DFT results

Hf4Co2In4Sn (space group P2/m) | DFT (r2SCAN) | bulk resistivity times mean free path along the axis where the product is largest: 42.4 ×10⁻¹⁶ Ω m²
Zn2CoWO6 (space group R3) | r2SCAN+U | average on-site plus induced spin moment μs per Co: 3 μ_B
Tl5FeCl8 (space group F-43m) | r2SCAN+U+rVV10 | EFG tensor eigenvalue Vzz for Fe: 0.005 ×10²¹ V/m² | η of the EFG at Fe: 0.00
ordered Mg3In0.75Ga0.25 (space group P4/mmm) | DFT (r2SCAN) | G: 22.8 GPa | elastic modulus (E): 58.5 GPa | Poisson's coefficient ν: 0.28 | density ρ: 3.38 g/cc | modulus of hydrostatic compression: 45.2 GPa | universal anisotropy index A^U: 0.03